SOGGA gives monoclinic Ag3Ti2 in C2/m a density of states within about 0.2 eV of the Fermi level of 0.967 states/eV per atom, a spin polarisation near the Fermi level of 23.02 % and a largest spin moment on one atom of 0.755 μB.
PBEsol predicts that triclinic F6PtSc in P-1 has a density of states within about 0.2 eV of the Fermi level of 0.490 states/eV per atom, a shear modulus (Hill average) of 18.62 GPa, a Young's modulus (Hill average) of 40.65 GPa, a Poisson's ratio (Hill average) of 0.092, a longitudinal speed of sound in a polycrystal of 2.851 km/s and a transverse speed of sound in a polycrystal of 1.912 km/s.
r2SCAN predicts that orthorhombic Li2SbTe in Amm2 has a density of states within about 0.2 eV of the Fermi level of 0.263 states/eV per atom, a mean Fermi velocity of 11.14 10⁵ m/s, a Drude plasma energy (mean over directions) of 6.471 eV and a resistivity times mean free path, ρλ (mean over directions) of 14.92 10⁻¹⁶ Ω m².
PBEsol predicts that orthorhombic Cd2Zr in Fddd has a density of states within about 0.2 eV of the Fermi level of 0.801 states/eV per atom, a Drude plasma energy (mean over directions) of 3.433 eV and a resistivity times mean free path, ρλ (mean over directions) of 16.41 10⁻¹⁶ Ω m².
HSE06 gives tetragonal IrNi in P4/mmm a density of states within about 0.2 eV of the Fermi level of 0.641 states/eV per atom and a mean Fermi velocity of 7.037 10⁵ m/s.
r2SCAN+rVV10 predicts that tetragonal Cu4Sc3Y in P4/mmm (on the lattice of YSc3Pd4) has a density of states within about 0.2 eV of the Fermi level of 0.614 states/eV per atom.
r2SCAN predicts that tetragonal Cu3O4U in I4/mmm (remark: doubtful) has a density of states within about 0.2 eV of the Fermi level of 0.111 states/eV per atom and a spin polarisation near the Fermi level of 60.05 %.
HSE06 predicts that cubic PdPt7 in Fm-3m (remark: doubtful) has a density of states within about 0.2 eV of the Fermi level of 1.208 states/eV per atom.
r2SCAN gives anti-CdI2-type tantalum hemicarbide (+0.8% biaxial strain in the (11-20) plane) a density of states within about 0.2 eV of the Fermi level of 0.234 states/eV per atom, an energy relative to the unstrained cell of 3.049 meV/atom and a mean in-plane stress, positive in tension of 4.304 GPa.
r2SCAN gives cubic GaRu3 in Fm-3m a density of states within about 0.2 eV of the Fermi level of 0.902 states/eV per atom, a mean Fermi velocity of 2.596 10⁵ m/s, a spin polarisation near the Fermi level of 39.27 % and a largest spin moment on one atom of 1.710 μB.
r2SCAN+rVV10 gives rhombohedral CaLa2Ru in R-3m a density of states within about 0.2 eV of the Fermi level of 0.729 states/eV per atom and a mean Fermi velocity of 3.199 10⁵ m/s.
rev-vdW-DF2 gives trigonal CMoNbSn in P-3m1 a density of states within about 0.2 eV of the Fermi level of 0.574 states/eV per atom.
SG4 predicts that BaPtInSn2 in Imm2 (-0.8% biaxial strain in the (001) plane) has a density of states within about 0.2 eV of the Fermi level of 0.388 states/eV per atom, an energy relative to the unstrained cell of 1.085 meV/atom and a mean in-plane stress, positive in tension of -0.752 GPa.
optB88-vdW gives monoclinic Hf2Te6Ti in C2/m a density of states within about 0.2 eV of the Fermi level of 0.348 states/eV per atom.
vdW-DF3-opt1 predicts that cubic InTi3 in Pm-3m has a density of states within about 0.2 eV of the Fermi level of 1.043 states/eV per atom.
optB88-vdW predicts that tetragonal VW2Zr in P4/mmm (on the lattice of NbVW2) has a density of states within about 0.2 eV of the Fermi level of 1.134 states/eV per atom and a mean Fermi velocity of 4.580 10⁵ m/s.
r2SCAN gives orthorhombic Ge2Si4Ti2W in C222 a density of states within about 0.2 eV of the Fermi level of 0.270 states/eV per atom.
HSE06 gives orthorhombic Ni2PdS4 in Cmmm (at 12 GPa) a density of states within about 0.2 eV of the Fermi level of 0.385 states/eV per atom.
PBEsol gives trigonal AgCu3Pt2 in P3m1 a density of states within about 0.2 eV of the Fermi level of 0.360 states/eV per atom, a shear modulus (Hill average) of 71.30 GPa, a Young's modulus (Hill average) of 190.8 GPa, an elastic constant C11 of 344.9 GPa, an elastic constant C12 of 147.3 GPa and an elastic constant C13 of 121.3 GPa.
HSE06 predicts that LaCo2B2 in I4/mmm (-3% biaxial strain in the (001) plane) has a density of states within about 0.2 eV of the Fermi level of 0.318 states/eV per atom, an energy relative to the unstrained cell of 26.85 meV/atom and a mean in-plane stress, positive in tension of -11.28 GPa.
r2SCAN+SOC predicts that tetragonal AgIn2Pt in P4/mmm has a density of states within about 0.2 eV of the Fermi level of 0.277 states/eV per atom.
HISS gives tetragonal Rh2TaZr in P4/mmm a density of states within about 0.2 eV of the Fermi level of 0.438 states/eV per atom and a mean Fermi velocity of 4.335 10⁵ m/s.
LDA predicts that CeFeGe3 in I4mm (-2% uniaxial strain along [001]) (remark: doubtful: the average over energy may be far from the value at the Fermi level itself, and can even change the other way) has a density of states within about 0.2 eV of the Fermi level of 1.198 states/eV per atom.
r2SCAN gives orthorhombic Al4NiPdRu4 in Amm2 (-0.5% uniaxial strain along [001]) a density of states within about 0.2 eV of the Fermi level of 1.002 states/eV per atom, an energy relative to the unstrained cell of 0.132 meV/atom and a uniaxial stress, positive in tension of -0.706 GPa.